Calculated properties

| Compound | System | Method | Transition-state Co–H bond length for the bond being broken [Å] | H–H separation in the transition state for the incipient bond [Å] | Imaginary frequency of the transition state (magnitude, rigid slab) [1/cm] | q_Bader(ads) at the TS [e] | ZPE correction to the forward barrier [eV] |
|---|---|---|---|---|---|---|---|
| surface step CoH(PF3)4* + H* → Co(PF3)4* + H2* on the Co/Si-terminated CoSi(100) surface at a preadsorbed H coverage of 10.2 nm⁻² | A = 1.56 nm² | rev-vdW-DF2 | 2.38 | 0.92 | 41 | -0.60 | -0.05 |